First-principles data

crystal; case; theory; remark; result
aqueous oxidation of the Si-Si bond of SiH3-SiH3 (a cluster model of silicon) by H2O2 with HF; concerted oxidation pathway, 3 extra explicit waters, 1 mol L⁻¹ pre-associated etchant; LC-ωPBE-D3(BJ)/SMD//B3LYP-D4; "this method missed its lab check; the change with temperature is unreliable"; log10 of the Eyring rate constant per bond (s⁻¹) at 80 °C and 1 M preassociated etchant -10.9
aqueous cleavage of the Si-O bond of Si(OSiH3)2(SiH3)-OSiH3 (a cluster model of silicon's native oxide) by HF; microsolvated by 3 extra waters, 1 mol/L etchant, associative route; ωB97M-V/C-PCM//B3LYP-D4; "this method missed its lab check; the change with temperature is unreliable"; common logarithm of the transition-state theory (TST) rate per bond per second in 1 molar etchant at 80 °C 0.5
Ge–Si bond cleavage in GeH2(SiH3)-SiH3 (SiGe cluster model) by HF with acetic acid in aqueous solution; 3 additional explicit water molecules, 1 M preassociated etchant, direct pathway without adduct formation; PBE0-D3(BJ)/SMD//B3LYP-D4; "this method missed its lab check; the change with temperature is unreliable; ωB97M-V's barriers for Ge and SiGe are far above those from measured etch rates"; log10 of the Eyring rate constant per bond (s⁻¹) at 80 °C and 1 M preassociated etchant -13.2
H2SO4-induced splitting of the Si–N bond in a water-solvated silicon nitride cluster (SiF3-NHSiH3); associative mechanism, 3 additional explicit waters, preformed etchant complex at 1 mol/L; PBE0-D3(BJ)/SMD//B3LYP-D4; "this method missed its lab check; the change with temperature is unreliable; rough, as its top isn't a saddle; ωB97M-V's Si-N barriers are far below those from measured etch rates"; "log10 of the Eyring rate constant per bond (s⁻¹) at 80 °C and 1 M preassociated etchant 4.8; log10 of the Eyring rate constant per bond (s⁻¹) at 160 °C and 1 M preassociated etchant 4.5"